r2SCAN meta-GGA predicts that Hf4V3C3Cl7F [P3m1] has a volume of 18 Å³/atom.